First-principles data

Ga₃AsP₂O₁₂ (C2, No. 5) (ε_biax = -0.8% in the (100) plane) was studied in rVV10, where its computed band gap Eg equals 3.8 eV.
HZO (I4₁/a, No. 88) was studied in DFT-PBE, where its computed band gap Eg equals 4.3 eV.
Within B3PW91, sulfur (P3₁21, No. 152) is found to have a computed band gap Eg of 3.3 eV. In the lab, S (orthorhombic, Fddd) shows a band gap of 2.6 eV.
Within hybrid DFT (HSE06), palladium(II) oxide (F-43m, No. 216) is found to have a computed band gap Eg of 0.0 eV. In experiments on PdO (P42/mmc), the optical gap is 0.8 eV (298 K, Kramers-Kronig analysis).